Simulation summary

Formula & Symmetry & Theory & Computed bandgap [eV] \\
\hline
Pt5Os & Cmmm, no. 65 & HSE & 0.00 \\